Simulation summary

Task: estimate the PBE result for orthorhombic ordered Ba0.5Sr0.5PtAl in Pmm2 (2 + 2 superlattice).
Answer: formation enthalpy -0.81 eV per atom

Task: estimate the rev-vdW-DF2 result for monoclinic ordered MoSSe0.75Te0.25 in Pm.
Answer: formation enthalpy -0.79 eV per atom

Q: What does SevenNet-l3i5 (machine-learned potential) give for ScTaRu2 in Fm-3m?
A: The formation enthalpy is -0.63 eV per atom.

Task: estimate the PBEsol result for Mn2NiCuBiSb in P-4m2 (2 + 2 superlattice).
Answer: formation enthalpy 0.10 eV per atom

Task: estimate the PBEsol result for MgSc2O4 in I4/mmm.
Answer: formation enthalpy -2.96 eV per atom

Task: estimate the PBE result for orthorhombic ZrTaW in Imma (remark: doubtful: it includes the strain energy of another functional's geometry).
Answer: formation enthalpy 0.30 eV per atom

Q: What does PBE give for rhombohedral silver tantalate in R-3c (remark: doubtful: it includes the strain energy of another functional's geometry)?
A: The formation enthalpy is -1.97 eV per atom.

Task: estimate the PBEsol result for orthorhombic TiAlW4 in Cmmm (1 + 1 superlattice).
Answer: formation enthalpy -0.01 eV per atom

Q: What does SevenNet-0 (machine-learned potential) give for rhombohedral ordered Na0.5Li0.5Ta0.5Nb0.5O3 in R3 (2 + 2 superlattice)?
A: The formation enthalpy is -2.58 eV per atom.

Task: estimate the rev-vdW-DF2 result for orthorhombic Y2Ir2MgAl in Pmma (1 + 1 superlattice) (remark: doubtful: it includes the strain energy of another functional's geometry).
Answer: formation enthalpy -0.68 eV per atom

Task: estimate the MACE-MPA-0 (machine-learned potential) result for A15 Nb3Ge in Pm-3n.
Answer: formation enthalpy -0.31 eV per atom

Q: What does PBE give for monoclinic ordered Ga0.75Al0.25P0.5Sb0.25As0.25 in Pm (2 + 2 superlattice)?
A: The formation enthalpy is -0.32 eV per atom.